When GaK in Pnma, orthorhombic (r2SCAN structure, axes b < c < a) is calculated with r2SCAN + Boltzmann transport with a constant mean free path (remark: this method missed its lab check; the mean Hall coefficient's sign depends on the scattering that is assumed; may not be converged; the bands' parts of the mean Hall coefficient nearly cancel, so unequal scattering could change even its sign; so anisotropic that a polycrystal's value can lie far from the mean; numerically unsure, as it hardly conducts in one direction), the ordinary weak-field Hall coefficient at 295 K (negative if electron-like) (field along a) is 0.069 ×10⁻¹⁰ m³/C, the ordinary weak-field Hall coefficient at 295 K (negative if electron-like) (field along b) is -43.1 ×10⁻¹⁰ m³/C, the ordinary weak-field Hall coefficient at 295 K (negative if electron-like) (field along c) is 24.9 ×10⁻¹⁰ m³/C and the ordinary weak-field Hall coefficient at 295 K (negative if electron-like) (averaged over directions) is -6.06 ×10⁻¹⁰ m³/C. We ran HSE06 + Boltzmann transport with a constant mean free path on AuLi3 in Fm-3m, cubic (r2SCAN structure) (remark: the same calculation in r2SCAN missed its lab check; the lattice has imaginary phonons at 295 K in one or more functionals; the mean Hall coefficient's sign depends on the scattering that is assumed) and found that its ordinary weak-field Hall coefficient at 295 K (negative if electron-like) is -0.752 ×10⁻¹⁰ m³/C. When Nb5Si3 in I4/mcm, tetragonal (r2SCAN structure) is calculated with r2SCAN + spin-orbit coupling + Boltzmann transport with a constant relaxation time (remark: the same calculation in r2SCAN missed its lab check on Hall coefficients for a constant mean free path), the ordinary weak-field Hall coefficient at 295 K (negative if electron-like) (field along a) is -5.35 ×10⁻¹⁰ m³/C, the ordinary weak-field Hall coefficient at 295 K (negative if electron-like) (field along c) is -8.34 ×10⁻¹⁰ m³/C and the ordinary weak-field Hall coefficient at 295 K (negative if electron-like) (averaged over directions) is -6.35 ×10⁻¹⁰ m³/C. We ran HSE06 + Boltzmann transport with a constant relaxation time on Zr5Sb3P in P63/mcm, hexagonal (r2SCAN structure) (remark: the same calculation in r2SCAN missed its lab check on Hall coefficients for a constant mean free path) and found that its ordinary weak-field Hall coefficient at 295 K (negative if electron-like) (field along a) is -4.30 ×10⁻¹⁰ m³/C, its ordinary weak-field Hall coefficient at 295 K (negative if electron-like) (field along c) is -13.1 ×10⁻¹⁰ m³/C and its ordinary weak-field Hall coefficient at 295 K (negative if electron-like) (averaged over directions) is -7.24 ×10⁻¹⁰ m³/C.